Calculated properties

HISS run on BaPdO3(010) surface in C2/m, slab thickness = 11.3 Å (remark: doubtful: it includes the strain energy of another functional's geometry) finished: E_surf = 0.76 J m-2
r2SCAN run on LaGe2NbO8 in I-4 finished: length of lattice vector a = 4.929 angstrom, cell parameter along the c axis = 11.21 angstrom
BEEF-vdW run on Nb3B2(101) surface in P4/mbm, slab thickness = 4.3 Å finished: vacuum work function = 3.97 eV; vs measured: Nb3B2 (P4/mbm): work function 3.37 eV (298 K)
r²SCAN+SOC run on RhPt2Al3(110) surface in P4/mmm, slab thickness = 10.3 Å finished: E_surf = 1.46 J m-2
TM run on BaMgCu2(11-20) surface in R-3m, slab thickness = 6.8 Å finished: calculated band gap = 0.00 eV
r²SCAN+SOC run on K2NaCdF6 in I4/m, Al-on-Cd substitution (Al(Cd)), site fraction 1/4 finished: substitution energy E_sub = -9.10 eV
HSE06 run on RuPt4Pd3 in I4/mmm (remark: doubtful: it includes the strain energy of another functional's geometry) finished: ΔH_f = 0.01 eV per atom
SevenNet-0 (machine-learned potential) run on LaAlPb2 in P-3m1 finished: G_Hill = 7.51 GPa, VRH-averaged elastic modulus E = 21.23 GPa, elastic stiffness coefficient c11 = 56.17 GPa, elastic stiffness coefficient c12 = 39.22 GPa, elastic stiffness coefficient c13 = 32.51 GPa, elastic stiffness coefficient c33 = 51.01 GPa
LDA run on Fe6ZrGe4(0001) surface in R-3m, slab thickness = 6.6 Å (remark: not the ground state; doubtful: it includes the strain energy of another functional's geometry) finished: E_surf = 1.99 J m-2
HSE06 run on LiMgCl2Br(001) surface in P2_1/m, slab thickness = 9.0 Å (remark: doubtful: two programs disagree under PBEsol) finished: shortest interatomic distance d_min = 2.404 angstrom
TM run on MgCdSeTe(010) surface in Cc, slab thickness = 8.8 Å finished: ionisation energy = 5.84 eV
r²SCAN+rVV10+SOC run on Pt2AgS4 in I4_1/amd, Te-on-S substitution (Te(S)), site fraction 1/16 finished: density of electronic states g(E) within roughly 0.4 eV on either side of the Fermi level = 0.500 states/eV per atom